First-principles data

With DFT (PBEsol), we obtain for a neutral Ge-on-Pd antisite defect (Ge_Pd) (site 2 of 3) in Sr2Pd4Ge3Si [P-4m2] (pure-element reservoirs, 30-atom supercell) a formation energy of 0.6 eV.

With DFT (r2SCAN), we obtain for CoPtNi5 [R3m] a net magnetic moment of 0.8 μB/atom.

Calculations on a neutral In-on-Al antisite defect (In_Al) (site 3 of 3) in InAl5 [P4/mmm] (indium-rich, 54 atoms/cell) with r2SCAN+D3(BJ)-ATM yield a formation energy of 0.5 eV.

With hybrid DFT (HSE06), we obtain for the (110) surface of Ta5W4Ru [P4/mmm] (9.0 Å film) a calculated band gap of 0.0 eV.

Calculations on Ag incorporated on the Cu sublattice (Ag_Cu) (5-fold site) in CaCu2As2 [Cmme] (site fraction 1/12) with DFT (PBEsol) yield a density of states within about 0.4 eV of the Fermi level of 0.268 states/eV per atom.

With DFT (LDA), we obtain for the (001) face of ε-FeSi-type nickel monosilicide (thickness t = 6.7 Å) a work function of 4.8 eV. In the lab, NiSi (Pnma) shows a work function of 4.82 eV.

Calculations on Ba incorporated on the La sublattice (Ba_La) (16-fold site) in La2Pd5Zn2 [P4/mmm] (site fraction 1/8) with DFT (PBEsol) yield a density of states within about 0.4 eV of the Fermi level of 0.403 states/eV per atom.

Calculations on Cu2SiSeTe2 [Cmc21] with WC (remark: doubtful) yield a mean electron effective mass of 0.43 m_e.

With PET-OMat-S (machine-learned potential), we obtain for a neutral vacant Ir site (Vac_Ir) in Ti2Ir2In [P4/mbm] (pure-element reservoirs, 40-atom supercell) a formation energy of 2.0 eV.

With HISS, we obtain for the (110) face of ScV4Ru5 [P4/mmm] (thickness t = 6.4 Å) a density of states within about 0.2 eV of the Fermi level of 0.483 states/eV per atom.

With DFT (r2SCAN), we obtain for LaPdBi2 [P4/nmm] a formation energy of -0.8 eV/atom.

With hybrid DFT (HSE06), we obtain for a neutral vacant P site (Vac_P) (site 2 of 4) in In3Al3P4Sb2 [P1] (24-site supercell) a calculated gap between filled and empty levels of 0.000 eV.

Calculations on a neutral Bi vacancy (next to 6 Au and 1 Ge) in Au4GeBi2 [P21/m] (28-atom cell) with hybrid DFT (HSE06) yield a density of states within about 0.4 eV of the Fermi level of 0.346 states/eV per atom.

With r2SCAN+rVV10, we obtain for a sheet of Mn2GeBr6 [C2/m] (2 layers) an ionization energy of 6.4 eV.

Calculations on a neutral vacant Si site (Vac_Si) (site 8 of 12) in SnGeSi12 [R3m] (56-site supercell) with hybrid DFT (HSE06) yield a calculated gap between filled and empty levels of 0.000 eV.

With DFT (r2SCAN), we obtain for the (001) face of Hf2TaNbGe2 [Immm] (thickness t = 14.7 Å) a work function of 3.2 eV.

With MS-PBEl, we obtain for the (100) surface of MgRh2Zn2 [P4/mbm] (13.8 Å film) a density of states within about 0.2 eV of the Fermi level of 0.431 states/eV per atom.

With DFT (r2SCAN), we obtain for the (110) surface of LaYGa2 [P4/mmm] (10.2 Å film) a surface energy of 1.0 J/m2.

Calculations on the (110) surface of Sr2P2O7 [C2/m] (11.4 Å film) with DFT (r2SCAN) yield a surface energy of 0.5 J/m2.

With vdW-DF3-opt2, we obtain for the (100) face of WTi3Mo2C6 [C2/m] (thickness t = 4.6 Å) (remark: doubtful: it includes the strain energy of another functional's geometry) a surface energy of 3.4 J/m2.

With DFT (PBEsol), we obtain for O incorporated on the N sublattice (O_N) (site 1 of 2) in Zr4AlN3 [P63/mmc] (site fraction 1/18) a density of states within about 0.4 eV of the Fermi level of 0.295 states/eV per atom.

Calculations on In4Sb2Te9 [C2/m] with r2SCAN+D3(BJ) yield a density of states within about 0.4 eV of the Fermi level of 0.234 states/eV per atom and an energy of mixing from Sb2Te3 and In2Te3 in the P-3m1 structure of -21.17 meV/atom.

With hybrid DFT (HSE06), we obtain for InGa6P7 [P1] a calculated widest gap near the Fermi level of 2.292 eV and a calculated gap between filled and empty levels of 2.292 eV.

With DFT (r2SCAN), we obtain for Se incorporated on the S sublattice (Se_S) (next to 6 Y) in SrY2S3 [P-3m1] (site fraction 1/12) a density of states within about 0.4 eV of the Fermi level of 0.312 states/eV per atom.